Crystal	Space group	Case	Method	Remark	Result	measured
hexagonal La2O3	-	oxygen–lanthanum divacancy	r²SCAN	the host may rearrange around v_La–v_O(+2); a lower state of v_La–v_O(+2) may be missing; the host may rearrange around v_La–v_O(+1)	transition level above valence band (+2/+1) 0.25 eV	-
Zn2SiO4	I-42d	silicon antisite on the zinc site	HSE06	further charges may be stable	transition level above valence band (+2/+1) 4.50 eV; transition level below conduction band (+2/+1) 0.24 eV; transition level above valence band (+1/0) 4.67 eV; transition level below conduction band (+1/0) 0.06 eV	-
MgGa2Se2S2	R-3m	silicon at the gallium position	r2SCAN+rVV10 with HSE06 band edges	further charges may be stable	unpaired electrons (charge +1) 0.00; unpaired electrons (charge 0) 1	-
BaAg2	P6/mmm	neutral vacancy on the barium sublattice, barium chemical potential at its upper limit	r²SCAN	-	unrelaxed formation energy 2.79 eV; change of net moment 0.0 μB	-
YNiSb	F-43m	(111) face, terminated by Y over Ni, from the bulk band edges	r²SCAN	-	electron affinity 2.68 eV	-
B-V2O5	C2/c	(111) surface, ending in O over O and O, from the bulk band edges	r²SCAN	-	electron affinity 6.29 eV	V2O5 (Pmmn): electron affinity = 6.46 eV
Sc2WO6	P4_2/mnm	tungsten antisite on the scandium site	r2SCAN with HSE06 band edges	further charges may be stable	unpaired electrons (charge +3) 0.00; unpaired electrons (charge 0) 1; unpaired electrons (charge -1) 2	-
Y2HfO5	Cmcm	(110) surface, ending in 2 O over O	r²SCAN	-	surface energy 0.90 J/m2	-
ScMnAsO	P4/nmm	(100) face, terminated by ScMnAsO over ScMnAsO	r²SCAN	-	tensile surface stress averaged over directions -0.3 N/m	-
NdOs2Si2	I4/mmm	(101) face, terminated by Si over Os	r²SCAN	-	outer atoms move out from slab middle (Si) -0.02 Å	-
2H-WSe2	P63/mmc	P on Se's site next to a vacancy of W	HSE06	P_Se–v_W(-3) may not be converged; P_Se–v_W can rearrange into a lower defect	binding energy (positive if they attract) (Fermi level at the conduction band's bottom) -0.44 eV	-
Sc2MoO6	P4_2/mnm	(101) face, terminated by ScO over O	r²SCAN	-	surface energy 1.07 J/m2	-